Calculated properties

With DFT-r2SCAN, we obtain for La$_{3}$Ru$_{2}$Y (space group C2/m, no. 12) an unscreened Drude plasma energy of 2.72 eV, a minimum principal-axis bare plasma energy ħω_p,min of 2.06 eV, a lowest bulk plasmon energy of 11.57 eV, an absorptance averaged over the solar spectrum in the opaque limit of 50 %, a daylight transmittance of a 10 nm film of 24 % and a spectral width of the hyperbolic regime of 0.00 eV. With DFT-r2SCAN, we obtain for NbCo3Ga2 (space group P4/mmm) an unscreened Drude plasma energy of 4.14 eV, a minimum principal-axis bare plasma energy ħω_p,min of 2.77 eV, a lowest bulk plasmon energy of 19.34 eV, an absorptance averaged over the solar spectrum in the opaque limit of 45 %, a daylight transmittance of a 10 nm film of 24 % and a spectral width of the hyperbolic regime of 0.00 eV. With r²SCAN+rVV10, we obtain for Ag$_{2}$Br$_{9}$Cs$_{3}$Pb (space group P-3m1, no. 164) an unscreened Drude plasma energy of 1.81 eV, a minimum principal-axis bare plasma energy ħω_p,min of 1.66 eV, a lowest bulk plasmon energy of 1.64 eV, an extent of the optically clear region above the plasmon energy of 0.00 eV, an absorptance averaged over the solar spectrum in the opaque limit of 76 % and a daylight transmittance of a 10 nm film of 88 %. With DFT-r2SCAN, we obtain for Al$_{2}$CuZr$_{6}$ (space group P-62m, no. 189) an unscreened Drude plasma energy of 3.91 eV, a minimum principal-axis bare plasma energy ħω_p,min of 2.44 eV, a lowest bulk plasmon energy of 15.75 eV, a negative of the ratio of the real to the imaginary part of the permittivity at 633 nm of 0.09, an absorptance averaged over the solar spectrum in the opaque limit of 42 % and a daylight transmittance of a 10 nm film of 22 %. With DFT-r2SCAN, we obtain for Ag$_{4}$Ca$_{3}$Ga$_{4}$ (space group Immm, no. 71) an unscreened Drude plasma energy of 5.20 eV, a minimum principal-axis bare plasma energy ħω_p,min of 4.51 eV, a lowest bulk plasmon energy of 11.37 eV, a negative of the ratio of the real to the imaginary part of the permittivity at 633 nm of 1.1, an absorptance averaged over the solar spectrum in the opaque limit of 29 % and a daylight transmittance of a 10 nm film of 42 %. Calculations on Cu$_{2}$Sn (space group P4/nmm, no. 129) with DFT-r2SCAN yield an unscreened Drude plasma energy of 8.24 eV, a minimum principal-axis bare plasma energy ħω_p,min of 7.61 eV, a lowest bulk plasmon energy of 14.64 eV, a negative of the ratio of the real to the imaginary part of the permittivity at 633 nm of 1.2, an absorptance averaged over the solar spectrum in the opaque limit of 23 % and a daylight transmittance of a 10 nm film of 30 %. With DFT-r2SCAN, we obtain for Ga$_{4}$Ir$_{3}$Sr (space group P4/mmm, no. 123) an unscreened Drude plasma energy of 4.46 eV, a minimum principal-axis bare plasma energy ħω_p,min of 4.26 eV, a lowest bulk plasmon energy of 14.65 eV, a negative of the ratio of the real to the imaginary part of the permittivity at 633 nm of 0.17, an absorptance averaged over the solar spectrum in the opaque limit of 39 % and a daylight transmittance of a 10 nm film of 24 %. With DFT-r2SCAN, we obtain for In$_{10}$La$_{2}$Ni (space group I4/mmm, no. 139) an unscreened Drude plasma energy of 3.48 eV, a minimum principal-axis bare plasma energy ħω_p,min of 1.66 eV, a lowest bulk plasmon energy of 11.75 eV, a negative of the ratio of the real to the imaginary part of the permittivity at 633 nm of 0.23, an absorptance averaged over the solar spectrum in the opaque limit of 36 % and a daylight transmittance of a 10 nm film of 17 %.